{"formula": "Sn atom dissolved interstitially in amorphous Ta2N", "case": "initial guess: largest voids, structure relaxed, mean across sites", "xc": "r²SCAN", "remark": "this method missed its lab check; a learned potential made the glass; single hops understate the barrier to diffusion", "smallest single-jump activation barrier [eV]": 2.13}